Simulation summary

CCSD(T)//ωB97X-D3(BJ) predicts that gaseous Zn(OMe)2 (name: dimethoxozinc) (remark: not checked against measurements) has a vertical ionization energy of 10.00 eV, an adiabatic ionization energy of 9.60 eV, an adiabatic electron affinity of 0.38 eV and an anion vertical detachment energy of 1.66 eV.

B2GP-PLYP-D3(BJ)//ωB97X-D3(BJ) predicts that gaseous AlH2(SH) (name: dihydrido(sulfanyl)aluminium) (remark: not checked against measurements) has a vertical ionization energy of 10.20 eV, an adiabatic ionization energy of 9.65 eV, an adiabatic electron affinity of 0.37 eV and an anion vertical detachment energy of 1.21 eV.

CCSD(T)//ωB97X-D3(BJ) gives gaseous NFBr2 (name: dibromofluoroamine) a vertical ionization energy of 10.53 eV.

B2GP-PLYP-D3(BJ)//ωB97X-D3(BJ) predicts that gaseous HCOOMe (name: methyl formate) has a vertical ionization energy of 11.12 eV and an adiabatic ionization energy of 10.72 eV.

CCSD(T)//ωB97X-D3(BJ) predicts that gaseous B(OEt) (name: ethoxoboron) (remark: not checked against measurements) has a vertical ionization energy of 9.13 eV, an adiabatic ionization energy of 8.83 eV, an adiabatic electron affinity (the anion is in loosely held pieces) of 0.84 eV and an anion vertical detachment energy (the anion is in loosely held pieces) of 2.72 eV.

B2GP-PLYP-D3(BJ)//ωB97X-D3(BJ) predicts that gaseous WO2(OEt)2 (name: diethoxodioxotungsten) (remark: not checked against measurements; spin-contaminated) has a vertical ionization energy of 10.72 eV.

ωB97M-V//ωB97X-D3(BJ) gives gaseous nPrOH (name: 1-propanol) a vertical ionization energy of 10.50 eV and an adiabatic ionization energy of 9.74 eV.

ωB97M-V//ωB97X-D3(BJ) gives gaseous Ta(NtBu)(OH)3 (name: (tert-butylimido)trihydroxotantalum) (remark: not checked against measurements) a vertical ionization energy of 8.95 eV and an adiabatic ionization energy of 8.05 eV.

ωB97M-V//ωB97X-D3(BJ) gives gaseous TeH(SH) (name: hydrido(sulfanyl)tellurium) (remark: not checked against measurements) a vertical ionization energy of 8.88 eV, an adiabatic ionization energy of 8.43 eV, a vertical electron affinity of 0.01 eV, an adiabatic electron affinity of 1.05 eV and an anion vertical detachment energy of 2.00 eV.

PBE0-D3(BJ)//ωB97X-D3(BJ) gives gaseous HfClBr3 (name: tribromochlorohafnium) (remark: not checked against measurements) a vertical ionization energy of 10.50 eV, an adiabatic ionization energy of 10.34 eV, a vertical electron affinity of 0.81 eV, an adiabatic electron affinity of 1.25 eV and an anion vertical detachment energy of 2.22 eV.

B2GP-PLYP-D3(BJ)//ωB97X-D3(BJ) predicts that gaseous Co(O)H2 (name: dihydridooxocobalt) (remark: not checked against measurements; spin-contaminated; a species has a lower, rearranged form; the neutral has a lower form) has a vertical ionization energy of 9.51 eV.

ωB97M-V//ωB97X-D3(BJ) predicts that gaseous IF2 (name: iodine difluoride) (remark: not checked against measurements) has a vertical ionization energy of 11.12 eV, an adiabatic ionization energy of 9.86 eV, a vertical electron affinity of 3.45 eV, an adiabatic electron affinity of 4.03 eV and an anion vertical detachment energy of 4.18 eV.

B2GP-PLYP-D3(BJ)//ωB97X-D3(BJ) gives gaseous Hf(OEt)4 (name: tetraethoxohafnium) (remark: not checked against measurements) a vertical ionization energy of 9.33 eV and an adiabatic ionization energy of 8.89 eV.

r2SCAN-D4//ωB97X-D3(BJ) predicts that gaseous Mo(C6H6)(CO) (name: (benzene)(carbonyl)molybdenum) (remark: not checked against measurements) has a vertical ionization energy of 6.57 eV, an adiabatic ionization energy of 6.47 eV, a vertical electron affinity of 0.63 eV, an adiabatic electron affinity of 0.85 eV and an anion vertical detachment energy of 1.01 eV.

ωB97M-V//ωB97X-D3(BJ) predicts that gaseous IrFCl3 (name: trichlorofluoroiridium) (remark: not checked against measurements; includes a large, rough spin-orbit shift; spin-contaminated) has a vertical ionization energy of 10.95 eV.

B2GP-PLYP-D3(BJ)//ωB97X-D3(BJ) gives gaseous SiH3I (name: iodosilane) a vertical ionization energy of 9.72 eV and an adiabatic ionization energy of 9.43 eV.